First-principles data

At the r2SCAN with HSE06 band edges level, AlGaN2(10-10) covered by Au2Pb (remark: this method failed its lab check) shows an n-type barrier height of 1.99 eV and a p-type barrier height of 2.19 eV.
According to r2SCAN+rVV10 with HSE06 band edges, monolayer MoTe2 on Zn(0001) (remark: this method failed a lab check: a barrier's change between two contacts, against spectra) has an n-type barrier height of 0.471 eV and a p-type barrier height of 0.905 eV.
According to r2SCAN with HSE06 band edges, ScNiSi on diamond(001) (remark: this method failed its lab check) has an n-type barrier height of 3.54 eV and a p-type barrier height of 1.76 eV.
According to DFT-r2SCAN, B impurity on the Si site at the interface between C54-phase TiSi2(111) and Si(001) (1.12·10¹⁴ at./cm²) (remark: another sort of site lies lower; a lone dopant may differ; an idealized interface; this method failed its lab check) has a Φ_Bn of 0.42 eV and a valence-band Schottky barrier of 0.36 eV.